HSE predicts that interstitial O near the SiO2 interfaces with the +c and −c polar faces of 4H-SiC (interface model 3) (4.6 Å from interface 1 into the 4H-SiC, Si-face (0001) 4H-SiC in contact with SiO2, 1×C + 1×Si bonds for Q = 0, 3×Si bonds for Q = -2) (remark: one site in one model; one charge is only metastable; this method missed its lab check) has a vertical level above valence band of 4H-SiC (charge -1 to 0) of 3.03 eV, a relaxation energy after the vertical transition (charge -1 to 0) of 0.43 eV and a mass-weighted displacement ΔQ between the charge states (0/-1) of 1.0 amu^½ Å.